[TM] ZrGeO4 (zirconium germanate) (I41/amd): conduction-band effective mass = 0.61 m0
[LDA] rock-salt AgBr (Fm-3m): enthalpy of formation = -0.51 eV per atom [experiment: formation enthalpy -24 kcal/mol (298 K)]